Calculated properties

| formula | symmetry | system | method | remark | isotropic ¹³C hyperfine coupling a [MHz] | axial ¹³C hyperfine coupling b (A∥ = a + 2b) [MHz] |
|---|---|---|---|---|---|---|
| diamond (C) | - | niobium at a substitutional site (NbC), charge -1, spin 1, about Td symmetry, nucleus: C with 4 C at 1.49 to 1.56 Å, 2.59 Å from the atom with the most spin, mean of 12 alike | r2SCAN on HSE06 geometries | in a test radical the isotropic part was over 25% off the all-electron value | 30.8 | 1.18 |
| 3C-SiC | F4̄3m, #216 | magnesium atom occupying a silicon lattice site (MgSi), 3C polytype, charge 0, spin 1, about C3v symmetry, nucleus: C with 4 Si at 1.88 to 1.89 Å, 2.92 Å from the atom with the most spin, mean of 3 alike | r2SCAN on HSE06 geometries | in a test radical the isotropic part was over 25% off the all-electron value | 4.75 | 2.24 |